DFT results

Ru segregant at the Ta-terminated Rh(111)/WC-type TaN(0001) coincidence interface, Γ = 1/1.00 atoms/nm², 16:13 interface supercell, twisted by 13.9°, TaN lattice strained 1.5% and 1.5% | r2SCAN (remark: this method missed its lab check; an idealized interface, with no sites tried inside the TaN; the host has moments that may be an artifact; the conductor would break within itself first) | free-surface minus interface segregation energy per solute atom (Rice-Wang, negative = embrittling), with the solute on the TaN fracture surface -0.58 eV | areal change in work of separation caused by the solute (negative if embrittling), solute on the TaN fracture surface -0.09 J/m²
GaSb (F4̄3m), recoiling Sb atom, primary knock-on atom with 4 bonds to Ga, given 11.9 eV of kinetic energy along [0.32 -0.48 1], 26° from head-on with a bonded neighbor, aimed 1.2 Å wide of the Ga atom 2.4 Å ahead, one 144-atom simulation at 0 K | r²SCAN molecular dynamics | PKA displacement at t = 861.16 fs 0.45 Å | PKA displacement at t = 1288.66 fs 0.79 Å
protonolysis reaction AlH(CH₃)₂ + HN(CH₃)₂ → Al(N(CH₃)₂)(CH₃)₂ + H₂ in the gas phase | ωB97M-V//ωB97X-D3(BJ) | reaction enthalpy ΔHr (298 K) -86.6 kJ/mol | Gibbs free energy of reaction at 100 °C and 1 bar -64.8 kJ/mol | Gibbs free energy of reaction at 200 °C and 1 bar -59.4 kJ/mol | Gibbs free energy of reaction at 300 °C and 1 bar -54.2 kJ/mol | Gibbs free energy of reaction at 400 °C and 1 bar -49.3 kJ/mol
Zn substituting for Al at the coincidence interface of Al-terminated θ-CuAl2(001) with two sheets of graphene, preferred site, 1 solute/1.08 nm², 3:20 surface cells, twisted by 15°, graphene strained by 3.5% and -0.4% in plane | r²SCAN+rVV10 (remark: an idealized interface, with no sites tried inside the graphene) | d_min(Zn-Cu) at the Zn solute 2.48 Å | d_min(Zn-Al) at the Zn solute 2.54 Å | Voronoi cell volume of the Zn solute 20.1 Å³
single Al adatom on the Al_0.75Ag_0.25 surface alloy on Al(111) (alloyed in the top layer only) | r²SCAN+rVV10 (remark: the added element's arrangement is assumed) | nearest-neighbour distance to Al at the preferred adsorption site 2.66 Å | zad − z_top(clean) at the lowest-energy site 2.01 Å | adatom local spin magnetic moment, magnitude, by Hirshfeld analysis at the energetically most favourable site 0.00 μB
layer of atomic N on the Si-terminated C49-TiSi2(021) surface, axes a < c < b, 9.8 N atoms/nm² | BEEF-vdW on rescaled rev-vdW-DF2 geometries (remark: the same calculation in rev-vdW-DF2 missed its lab check on pure metals; the real surface would probably be partly covered by its own adatoms; the layer reconstructs the surface, and other reconstructions may be lower; metastable, as a structure with one of the layer's atoms under the surface lies lower) | average adsorption energy per N atom relative to NH₃(g) − 3/2 H₂(g), negative if exothermic 0.01 eV
c-BN, point defect N_B, charge +1, spin 1/2, about C3v symmetry, nucleus: B with 4 N at 1.54 to 1.63 Å, 3.12 Å from the atom with the most spin, mean of 6 alike | HSE06 (remark: in a test radical the isotropic part was over 25% off the all-electron value) | ¹¹B Fermi contact term A_iso 0.71 MHz | b(¹¹B) (A∥ = a + 2b) 0.84 MHz
an adlayer of Al(CH3) on Al-terminated D023-ZrAl3(110), 1.47 nm² cell | r²SCAN+rVV10//rev-vdW-DF2 (remark: not checked against measurements) | E_f per adsorbate at 0.7 nm⁻² (average, referenced to Al(s), CH₄(g) and H₂(g)) 0.13 eV | E_f per adsorbate at 4.1 nm⁻² (average, referenced to Al(s), CH₄(g) and H₂(g)) 0.12 eV | E_f per adsorbate at 5.4 nm⁻² (average, referenced to Al(s), CH₄(g) and H₂(g)) 0.13 eV | E_f per adsorbate at 8.2 nm⁻² (average, referenced to Al(s), CH₄(g) and H₂(g)) 0.23 eV | E_f per adsorbate at 9.5 nm⁻² (average, referenced to Al(s), CH₄(g) and H₂(g)) 0.35 eV | E_f per adsorbate at 10.2 nm⁻² (average, referenced to Al(s), CH₄(g) and H₂(g)) 0.44 eV
the second intermediate in the aqueous cleavage of the Si-O bond of SiF3-OSi(OH)3 (a cluster model of SiO2) by water, 4 further explicit waters, in pure water, associative path; at this point: adduct | ωB97M-V/SMD//B3LYP-D4 | Wiberg bond index (WBI) for the Si-O bond to the departing group 0.68 | IAO partial charge of the central Si 2.01 e | IAO-derived partial atomic charge on the O being displaced -1.02 e
CuAu-I ordered GaInAs₂ (P4̄m2), S_As–V_Ga pair, ordered alloy, lowest-energy configuration for each charge state | HSE06 (remark: not checked against measurements) | (-1/-2) charge transition level above the VBM at -1.5% hydrostatic volume change 0.351 eV | (-1/-2) charge transition level above the VBM at +1.5% hydrostatic volume change 0.382 eV | (-1/-2) charge transition level above the VBM at -2% biaxial strain in the (001) plane 0.240 eV | (-1/-2) charge transition level above the VBM at +2% biaxial strain in the (001) plane 0.439 eV | (-1/-2) charge transition level above the VBM at -1% strain under uniaxial stress along [100] of the tetragonal cell, most favorable defect orientation 0.288 eV | (-1/-2) charge transition level above the VBM at +1% strain under uniaxial stress along [100] of the tetragonal cell, most favorable defect orientation 0.352 eV
α-cristobalite SiO₂(101) with a single-silanol density of 4.9 nm⁻², band of the O-H stretch of hydrogen-bonded OH bonded to Ge (the lower in wavenumber of 2 such; one mode per cell) at the reacting site after the step Ge-O-H* + Hf(NMe2)4 → Ge-O-Hf(NMe2)3* + HNMe2 (earlier: GeCl4 binds at O-H and loses Cl as HCl, then H2O replaces the grafted group's Cl with OH, releasing HCl (three times)), A_cell = 1.6 nm² | r²SCAN+rVV10 (remark: the product may have lower forms) | average bond length for the stretching mode 0.994 Å | k∥ (Cartesian, interatomic, along the bond) 35.4 eV/Å² | H···N hydrogen-bond length 1.95 Å
amorphous indium gallium zinc oxide with an atomic ratio of In:Ga:Zn = 1:3:2, O atom (bonded to 3 Ga and 1 Zn; 3.67 Å from the defect) at interstitial H (charge +1; as a hydroxyl; nearest metals Ga at 2.5 Å, Ga at 2.5 Å, Ga at 3.3 Å, Zn at 3.4 Å and Ga at 3.5 Å) | r2SCAN (remark: such values missed their lab check; a learned potential made the glass) | electric quadrupole coupling constant C_Q of the O-17 nucleus 3.76 MHz | EFG asymmetry parameter η 0.36